Calculated properties

Task: estimate the DD-PBE0 on HSE06 geometries result for La on Zr's site next to a vacancy of O in monoclinic ZrO2 (P21/c) (charge 0, spin 1/2, on the O site with 3 Zr at a mean 2.09 Å, about C1 symmetry, nucleus: Zr with 7 O at 2.04 to 2.29 Å, 3.46 Å from the atom with the most spin) (remark: hardly checked against measurements for such a metal; much of the isotropic part may be the PAW potential's error; the isotropic part is numerically unsure by about 3 MHz; the orbital term is left out, and may be large; the isotropic part lacks core polarization).
Answer: isotropic component of the ⁹¹Zr hyperfine tensor -8.31 MHz